Calculated properties

an isolated pair of neutral Ca and As atoms, lowest electronic state found, head-on collision, by centre-of-mass energy; scalar-relativistic Hartree-Fock (remark: not checked against measurements); distance of closest approach (at 1000 eV): 0.531 Å; distance of closest approach (at 3000 eV): 0.3625 Å
pair of neutral In and Pb atoms in vacuum, lowest state found, impact parameter b = 0, vs. Ecm; scalar-relativistic ωB97M-V (remark: not checked against measurements; lacks spin-orbit coupling, which matters here); distance of closest approach (at 1 eV): 2.193 Å; distance of closest approach (at 3 eV): 2.053 Å; distance of closest approach (at 10 eV): 1.818 Å; distance of closest approach (at 30 eV): 1.568 Å; distance of closest approach (at 100 eV): 1.287 Å
an isolated pair of neutral Kr and Sb atoms, lowest electronic state found, head-on collision, by centre-of-mass energy; scalar-relativistic LDA (remark: not checked against measurements); distance of closest approach (at 1000 eV): 0.684 Å; distance of closest approach (at 3000 eV): 0.4801 Å
pair of neutral Li and Si atoms in vacuum, lowest state found, impact parameter b = 0, vs. Ecm; scalar-relativistic CCSD(T) (remark: not checked against measurements); distance of closest approach (at 1 eV): 1.626 Å; distance of closest approach (at 3 eV): 1.479 Å; distance of closest approach (at 10 eV): 1.148 Å; distance of closest approach (at 30 eV): 0.836 Å; distance of closest approach (at 100 eV): 0.581 Å; distance of closest approach (at 300 eV): 0.3864 Å
pair of neutral Mg and Pt atoms in vacuum, lowest state found, impact parameter b = 0, vs. Ecm; scalar-relativistic r2SCAN (remark: not checked against measurements); distance of closest approach (at 300 eV): 0.782 Å; distance of closest approach (at 1000 eV): 0.552 Å; distance of closest approach (at 3000 eV): 0.3825 Å
pair of neutral Ge and Ir atoms in vacuum, lowest state found, impact parameter b = 0, vs. Ecm; scalar-relativistic MP2 (remark: not checked against measurements; lacks spin-orbit coupling, which matters here); distance of closest approach (at 1 eV): 1.696 Å; distance of closest approach (at 3 eV): 1.646 Å; distance of closest approach (at 10 eV): 1.531 Å; distance of closest approach (at 30 eV): 1.364 Å; distance of closest approach (at 100 eV): 1.132 Å; distance of closest approach (at 300 eV): 0.902 Å
pair of neutral Hf and Ta atoms in vacuum, lowest state found, impact parameter b = 0, vs. Ecm; scalar-relativistic ωB97M-V (remark: not checked against measurements); distance of closest approach (at 300 eV): 0.970 Å; distance of closest approach (at 1000 eV): 0.749 Å; distance of closest approach (at 3000 eV): 0.572 Å
pair of neutral Mn and Cu atoms in vacuum, lowest state found, impact parameter b = 0, vs. Ecm; scalar-relativistic ωB97M-V (remark: not checked against measurements); distance of closest approach (at 1000 eV): 0.523 Å; distance of closest approach (at 3000 eV): 0.3697 Å
pair of neutral Fe and Rh atoms in vacuum, lowest state found, impact parameter b = 0, vs. Ecm; scalar-relativistic ωB97M-V (remark: not checked against measurements); distance of closest approach (at 1 eV): 1.707 Å; distance of closest approach (at 3 eV): 1.620 Å; distance of closest approach (at 10 eV): 1.450 Å; distance of closest approach (at 30 eV): 1.244 Å; distance of closest approach (at 100 eV): 1.014 Å; distance of closest approach (at 300 eV): 0.804 Å
pair of neutral N and S atoms in vacuum, lowest state found, impact parameter b = 0, vs. Ecm; scalar-relativistic LDA (remark: not checked against measurements); distance of closest approach (at 1000 eV): 0.3166 Å; distance of closest approach (at 3000 eV): 0.1871 Å
pair of neutral Cl and Zr atoms in vacuum, lowest state found, impact parameter b = 0, vs. Ecm; scalar-relativistic Hartree-Fock (remark: not checked against measurements); distance of closest approach (at 1 eV): 1.819 Å; distance of closest approach (at 3 eV): 1.745 Å; distance of closest approach (at 10 eV): 1.582 Å; distance of closest approach (at 30 eV): 1.354 Å; distance of closest approach (at 100 eV): 1.057 Å; distance of closest approach (at 300 eV): 0.800 Å
an isolated pair of neutral O and Bi atoms, lowest electronic state found, head-on collision, by centre-of-mass energy; scalar-relativistic Hartree-Fock (remark: not checked against measurements); distance of closest approach (at 300 eV): 0.734 Å; distance of closest approach (at 1000 eV): 0.511 Å; distance of closest approach (at 3000 eV): 0.3432 Å
an isolated pair of neutral C and V atoms, lowest electronic state found, head-on collision, by centre-of-mass energy; scalar-relativistic LDA (remark: not checked against measurements); distance of closest approach (at 1 eV): 1.159 Å; distance of closest approach (at 3 eV): 1.120 Å; distance of closest approach (at 10 eV): 1.025 Å; distance of closest approach (at 30 eV): 0.887 Å; distance of closest approach (at 100 eV): 0.699 Å; distance of closest approach (at 300 eV): 0.520 Å
pair of neutral Sr and Ba atoms in vacuum, lowest state found, impact parameter b = 0, vs. Ecm; scalar-relativistic MP2 (remark: not checked against measurements); distance of closest approach (at 3000 eV): 0.4999 Å
an isolated pair of neutral Ne and Zn atoms, lowest electronic state found, head-on collision, by centre-of-mass energy; scalar-relativistic r2SCAN (remark: not checked against measurements); distance of closest approach (at 1 eV): 1.963 Å; distance of closest approach (at 3 eV): 1.632 Å; distance of closest approach (at 10 eV): 1.330 Å; distance of closest approach (at 30 eV): 1.094 Å; distance of closest approach (at 100 eV): 0.852 Å; distance of closest approach (at 300 eV): 0.622 Å
pair of neutral Cr and In atoms in vacuum, lowest state found, impact parameter b = 0, vs. Ecm; scalar-relativistic PBE0 (remark: not checked against measurements); distance of closest approach (at 1000 eV): 0.608 Å; distance of closest approach (at 3000 eV): 0.427 Å
pair of neutral O and Ti atoms in vacuum, lowest state found, impact parameter b = 0, vs. Ecm; scalar-relativistic MP2 (remark: not checked against measurements); distance of closest approach (at 1000 eV): 0.3619 Å; distance of closest approach (at 3000 eV): 0.2231 Å
pair of neutral H and N atoms in vacuum, lowest state found, impact parameter b = 0, vs. Ecm; scalar-relativistic MP2 (remark: not checked against measurements); distance of closest approach (at 1 eV): 0.712 Å; distance of closest approach (at 3 eV): 0.668 Å; distance of closest approach (at 10 eV): 0.575 Å; distance of closest approach (at 30 eV): 0.4499 Å; distance of closest approach (at 100 eV): 0.2934 Å; distance of closest approach (at 300 eV): 0.1627 Å
an isolated pair of neutral Zn and Pb atoms, lowest electronic state found, head-on collision, by centre-of-mass energy; scalar-relativistic Hartree-Fock (remark: not checked against measurements); distance of closest approach (at 300 eV): 0.923 Å; distance of closest approach (at 1000 eV): 0.679 Å; distance of closest approach (at 3000 eV): 0.4998 Å
pair of neutral Rh and Re atoms in vacuum, lowest state found, impact parameter b = 0, vs. Ecm; scalar-relativistic LDA (remark: not checked against measurements; lacks spin-orbit coupling, which matters here); distance of closest approach (at 1 eV): 1.670 Å; distance of closest approach (at 3 eV): 1.625 Å; distance of closest approach (at 10 eV): 1.521 Å; distance of closest approach (at 30 eV): 1.370 Å; distance of closest approach (at 100 eV): 1.159 Å
pair of neutral Mg and Mo atoms in vacuum, lowest state found, impact parameter b = 0, vs. Ecm; scalar-relativistic PBE0 (remark: not checked against measurements); distance of closest approach (at 1000 eV): 0.501 Å; distance of closest approach (at 3000 eV): 0.3297 Å
pair of neutral Cs and Hg atoms in vacuum, lowest state found, impact parameter b = 0, vs. Ecm; scalar-relativistic LDA (remark: not checked against measurements); distance of closest approach (at 1000 eV): 0.783 Å; distance of closest approach (at 3000 eV): 0.576 Å
an isolated pair of neutral Mg and Rh atoms, lowest electronic state found, head-on collision, by centre-of-mass energy; scalar-relativistic LDA (remark: not checked against measurements); distance of closest approach (at 1000 eV): 0.506 Å; distance of closest approach (at 3000 eV): 0.3369 Å
pair of neutral Ne and Mn atoms in vacuum, lowest state found, impact parameter b = 0, vs. Ecm; scalar-relativistic ωB97M-V (remark: not checked against measurements); distance of closest approach (at 1 eV): 2.002 Å; distance of closest approach (at 3 eV): 1.652 Å; distance of closest approach (at 10 eV): 1.358 Å; distance of closest approach (at 30 eV): 1.101 Å; distance of closest approach (at 100 eV): 0.820 Å; distance of closest approach (at 300 eV): 0.588 Å